4H-silicon carbide, Ge interstitial migration, path: the lowest for long-range travel within one plane, charge +2 | DD-r²SCAN (remark: a rival form or path lies close; not checked against measurements) | lowest principal value of the migration dipole tensor, P_saddle − ⟨P_ground⟩ with the ground state averaged over its orientations (positive when it dilates the lattice): -3.5 eV | intermediate principal value of the saddle-point elastic dipole tensor relative to the orientation-averaged ground state (positive = expansive): 0.0 eV | largest principal value of the saddle-point elastic dipole tensor relative to the orientationally averaged ground-state dipole tensor (positive for lattice expansion): 11.1 eV